* aqueous [Cu(C2H4N4)(OH)(H2O)3]⁺, square pyramidal, doublet, ligand bound by 1 ring N, protonated at ring N; ligand, in any protonation state: 3-amino-1,2,4-triazole: ωB97M-V/SMD//B3LYP-D4 with no outer waters Wiberg bond order from Cu to the ligand's ring N 0.26, Wiberg bond order from Cu to hydroxide 0.32, lowest Wiberg bond order from Cu to water 0.06, highest Wiberg bond order from Cu to water 0.15
* [Cu(CHN₄)(H₂O)₄]⁺ dissolved in water, square pyramidal, doublet, ligand bound by 1 ring N; ligand, in any protonation state: tetrazolate: ωB97M-V/SMD//B3LYP-D4 with no outer waters Wiberg bond order from Cu to the ligand's ring N 0.28, lowest Wiberg bond order from Cu to water 0.07, highest Wiberg bond order from Cu to water 0.17